LDA gives the (10-10) facet of BaMnP2S8 [P-3, #147] (10.0 Å slab) an ionization energy of 5.9 eV.

r2SCAN+SOC gives the (100) facet of InAl4N5 [I-4, #82] (10.6 Å slab) an ionization energy of 6.0 eV.

r²SCAN gives the (001) surface of NiPt [I41/amd] (7.6 Å film) a net magnetic moment of 0.7 μB/atom.

r²SCAN predicts that a neutral O vacancy in LiGaO2 [I-42d] (32-atom cell) has a mean outward shift of the defect site's first shell of neighbours of 0.013 Å and a largest shift of a host atom of 0.273 Å.

HSE06 gives the (100) facet of Ta3W2Mo2 [P-1, #2] (8.1 Å slab) a work function of 4.0 eV.

HISS predicts that a nanosheet of cobalt(III) chloride (CoCl3) [P-31m, #162] (1L) has an ionization energy of 8.9 eV.

LDA gives Fe substituting for W in ZrNbW4 [F-43m] (1 in 16) (remark: doubtful: it includes the strain energy of another functional's geometry) a substitution energy of 0.1 eV.

GGA-PBEsol predicts that the (11-20) facet of KIrS2 [P-3m1, #164] (7.3 Å slab) has an electron affinity of 3.1 eV.

r²SCAN predicts that Mg4IrRhSn2 [P-6m2, #187] has a density of states within about 0.4 eV of the Fermi level of 0.378 states/eV per atom.

HSE06 gives the (110) facet of Ge2STe [P21/m, #11] (16.4 Å slab) a surface energy of 0.2 J/m2.

HSE06 gives Sb substituting for Ir in RhIr2Te6 [C2/m] (1 in 12) (remark: doubtful: it includes the strain energy of another functional's geometry) a substitution energy of 2.4 eV.

PET-MAD-S 1.6 (machine-learned potential) gives Hf4TaNb2C7 [Cm] a shear modulus (Hill average) of 172.2 GPa, a Young's modulus (Hill average) of 418.4 GPa, a highest zone-centre vibration of the computed cell of 671.1 cm⁻¹, an energy of mixing from Hf4Nb3C7 and Hf4Ta3C7 in the C2/m structure of -2.352 meV/atom, a Poisson's ratio (Hill average) of 0.215 and a longitudinal speed of sound in a polycrystal of 6.375 km/s.

HSE06 gives the (100) surface of Mo3CoNi2Si3 [Imm2] (3.7 Å film) a work function of 4.5 eV.

HLE17 predicts that Sn(Sb) in Al6As5Sb [R3, #146] (1 of 4 replaced) has a largest spin moment on one atom of 0.200 μB.

HSE06 gives Ru4TaNb3C6 [P1, #1] a volume of 12 Å³/atom.

r²SCAN gives Pb(Al) (site 1 of 2) in D022 titanium trialuminide [I4/mmm, #139] (1 of 27 replaced) a lattice constant a of 3.845 Å, a lattice constant c of 8.631 Å, a mean distance from the doped site to its 12 nearest neighbours of 2.901 Å and a change in volume per atom of 1.960 %.

r²SCAN predicts that Nb4MnFe5Al2 [Amm2, #38] has a Poisson's ratio (Hill average) of 0.246, a longitudinal speed of sound in a polycrystal of 6.562 km/s, a transverse speed of sound in a polycrystal of 3.809 km/s and an elastic Debye temperature of 524.3 K.

PET-OMat-S (machine-learned potential) gives the (11-20) facet of Co3Pd3Ni [R3m, #160] (5.2 Å slab) a surface energy of 1.8 J/m2.

r²SCAN gives the (010) facet of Ni5As2 [Ibam, #72] (11.2 Å slab) a density of states within about 0.2 eV of the Fermi level of 0.634 states/eV per atom.

HSE06 predicts that a sheet of Nb2CSe2 (remark: doubtful) has a work function of 5.2 eV.

r²SCAN gives substitutional silver on the beryllium site in Zn3BeTe4 [P3m1] (1 of 4 replaced) a lattice constant a of 4.257 Å, a lattice constant c of 14.08 Å, a mean distance from the doped site to its 4 nearest neighbours of 2.739 Å and a change in volume per atom of 1.681 %.

GGA-PBEsol gives Ti3Rh6SnGe2 [Immm, #71] a volume of 14 Å³/atom.

HSE06@PBE predicts that the (11-20) facet of lithium sulfide (Li2S) [P63/mmc, #194] (9.7 Å slab) has an electron affinity of 1.6 eV.

HSE06 predicts that In(As) (q = 0) (site 1 of 5) in In2Ga5P2As5 [Cm, #8] (42-atom supercell, referenced to the pure elements) (remark: doubtful: it includes the strain energy of another functional's geometry) has a formation energy of 3.3 eV.